DFT results

We ran r²SCAN on γ-lithium beryllium silicate (at 300 K) and found that its κ_L along a in a single 100 nm grain is 7.3 W/m-K, its lattice contribution to the thermal conductivity along b within one grain of size 100 nm is 7.6 W/m-K and its lattice thermal conductivity along the c axis within a single 100 nm grain is 11 W/m-K.

We ran r²SCAN on monoclinic praseodymium orthoniobate (C2/c) (at 600 K) and found that its κ_L along a in a single 100 nm grain is 1.9 W/m-K, its lattice contribution to the thermal conductivity along b within one grain of size 100 nm is 1.6 W/m-K and its lattice thermal conductivity along the c axis within a single 100 nm grain is 2.1 W/m-K.

When orthorhombic barium digermanide (Pnma) (at 600 K) is calculated with r²SCAN, the κ_L along a in a single 100 nm grain is 0.45 W/m-K, the lattice contribution to the thermal conductivity along b within one grain of size 100 nm is 0.55 W/m-K and the lattice thermal conductivity along the c axis within a single 100 nm grain is 0.50 W/m-K.

When monoclinic MgAlO(PO4) (P2_1/c) (at 300 K) is calculated with r²SCAN, the κ_L along a in a single 100 nm grain is 5.1 W/m-K, the lattice contribution to the thermal conductivity along b within one grain of size 100 nm is 4.9 W/m-K and the lattice thermal conductivity along the c axis within a single 100 nm grain is 5.0 W/m-K.

When orthorhombic AgScSnSe4 (Imma) (at 300 K) is calculated with r²SCAN+rVV10, the κ_L along a in a single 100 nm grain is 1.4 W/m-K, the lattice contribution to the thermal conductivity along b within one grain of size 100 nm is 1.2 W/m-K and the lattice thermal conductivity along the c axis within a single 100 nm grain is 1.0 W/m-K.

When orthorhombic BaMnO2Se (Cmcm) (at 600 K) is calculated with r²SCAN, the κ_L along a in a single 100 nm grain is 2.5 W/m-K, the lattice contribution to the thermal conductivity along b within one grain of size 100 nm is 0.90 W/m-K and the lattice thermal conductivity along the c axis within a single 100 nm grain is 7.6 W/m-K.

We ran r²SCAN+rVV10 on tetragonal Sr5Te4Se (I4/mmm) (at 600 K) and found that its κ_L along a in a single 100 nm grain is 2.6 W/m-K, its lattice contribution to the thermal conductivity along b within one grain of size 100 nm is 2.6 W/m-K and its lattice thermal conductivity along the c axis within a single 100 nm grain is 1.7 W/m-K.

We ran r²SCAN on tetragonal Ba2CuWO6 (I4/mmm) (at 300 K) and found that its κ_L along a in a single 100 nm grain is 4.5 W/m-K, its lattice contribution to the thermal conductivity along b within one grain of size 100 nm is 4.5 W/m-K and its lattice thermal conductivity along the c axis within a single 100 nm grain is 2.6 W/m-K.

We ran r²SCAN+U on monoclinic Ba2FeScO5 (P2_1/m) (at 300 K) and found that its κ_L along a in a single 100 nm grain is 2.0 W/m-K, its lattice contribution to the thermal conductivity along b within one grain of size 100 nm is 2.9 W/m-K and its lattice thermal conductivity along the c axis within a single 100 nm grain is 2.0 W/m-K.

We ran r²SCAN on monoclinic GeIrS (P2_1/c) (at 600 K) and found that its κ_L along a in a single 100 nm grain is 5.2 W/m-K, its lattice contribution to the thermal conductivity along b within one grain of size 100 nm is 7.1 W/m-K and its lattice thermal conductivity along the c axis within a single 100 nm grain is 6.2 W/m-K.

We ran r²SCAN on BaZrSi2O7 (P21/c) (at 600 K) and found that its κ_L along a in a single 100 nm grain is 1.7 W/m-K, its lattice contribution to the thermal conductivity along b within one grain of size 100 nm is 1.4 W/m-K and its lattice thermal conductivity along the c axis within a single 100 nm grain is 1.6 W/m-K.

When K2CaThSe4 (P2/m) (at 600 K) is calculated with r²SCAN+rVV10, the κ_L along a in a single 100 nm grain is 1.0 W/m-K, the lattice contribution to the thermal conductivity along b within one grain of size 100 nm is 1.6 W/m-K and the lattice thermal conductivity along the c axis within a single 100 nm grain is 0.76 W/m-K.

We ran r²SCAN on CrTiVSe4 (Cm) (at 300 K) and found that its κ_L along a in a single 100 nm grain is 3.3 W/m-K, its lattice contribution to the thermal conductivity along b within one grain of size 100 nm is 5.0 W/m-K and its lattice thermal conductivity along the c axis within a single 100 nm grain is 3.7 W/m-K.

When monoclinic PtSeS (P2_1/m) (at 300 K) is calculated with r²SCAN+rVV10, the κ_L along a in a single 100 nm grain is 1.3 W/m-K, the lattice contribution to the thermal conductivity along b within one grain of size 100 nm is 31 W/m-K and the lattice thermal conductivity along the c axis within a single 100 nm grain is 28 W/m-K.

We ran r²SCAN+U on rhombohedral ferric selenate (R-3) (at 300 K) and found that its κ_L along a in a single 100 nm grain is 1.2 W/m-K, its lattice contribution to the thermal conductivity along b within one grain of size 100 nm is 1.2 W/m-K and its lattice thermal conductivity along the c axis within a single 100 nm grain is 1.1 W/m-K.

We ran r²SCAN on monoclinic NdEr3S6 (P2_1/m) (at 300 K) and found that its κ_L along a in a single 100 nm grain is 1.6 W/m-K, its lattice contribution to the thermal conductivity along b within one grain of size 100 nm is 3.2 W/m-K and its lattice thermal conductivity along the c axis within a single 100 nm grain is 2.1 W/m-K.

We ran r²SCAN on orthorhombic La2MnN3 (Immm) (at 300 K) and found that its κ_L along a in a single 100 nm grain is 7.2 W/m-K, its lattice contribution to the thermal conductivity along b within one grain of size 100 nm is 8.4 W/m-K and its lattice thermal conductivity along the c axis within a single 100 nm grain is 5.3 W/m-K.

We ran r²SCAN+rVV10 on triclinic ZnIn2TeSe3 (P1) (at 300 K) and found that its κ_L along a in a single 100 nm grain is 2.5 W/m-K, its lattice contribution to the thermal conductivity along b within one grain of size 100 nm is 2.6 W/m-K and its lattice thermal conductivity along the c axis within a single 100 nm grain is 2.9 W/m-K.

When LiInSi2O6 pyroxene (at 300 K) is calculated with r²SCAN, the κ_L along a in a single 100 nm grain is 4.0 W/m-K, the lattice contribution to the thermal conductivity along b within one grain of size 100 nm is 3.9 W/m-K and the lattice thermal conductivity along the c axis within a single 100 nm grain is 8.1 W/m-K.

When Li2Si2O5 (Pbcn) (at 300 K) is calculated with r²SCAN, the κ_L along a in a single 100 nm grain is 5.0 W/m-K, the lattice contribution to the thermal conductivity along b within one grain of size 100 nm is 6.4 W/m-K and the lattice thermal conductivity along the c axis within a single 100 nm grain is 4.4 W/m-K.

When orthorhombic Ho(TeO3)Cl (Pnma) (at 600 K) is calculated with r²SCAN, the κ_L along a in a single 100 nm grain is 0.49 W/m-K, the lattice contribution to the thermal conductivity along b within one grain of size 100 nm is 1.3 W/m-K and the lattice thermal conductivity along the c axis within a single 100 nm grain is 0.90 W/m-K.

We ran r²SCAN+rVV10 on rhombohedral CdInSbS (R3m) (at 600 K) and found that its κ_L along a in a single 100 nm grain is 1.8 W/m-K, its lattice contribution to the thermal conductivity along b within one grain of size 100 nm is 1.8 W/m-K and its lattice thermal conductivity along the c axis within a single 100 nm grain is 1.4 W/m-K.

We ran r²SCAN on monoclinic TaNbO5 (Cc) (at 600 K) and found that its κ_L along a in a single 100 nm grain is 2.0 W/m-K, its lattice contribution to the thermal conductivity along b within one grain of size 100 nm is 1.7 W/m-K and its lattice thermal conductivity along the c axis within a single 100 nm grain is 1.4 W/m-K.

We ran r²SCAN on monoclinic MgBeS2 (Cm) (at 600 K) and found that its κ_L along a in a single 100 nm grain is 5.2 W/m-K, its lattice contribution to the thermal conductivity along b within one grain of size 100 nm is 8.6 W/m-K and its lattice thermal conductivity along the c axis within a single 100 nm grain is 6.0 W/m-K.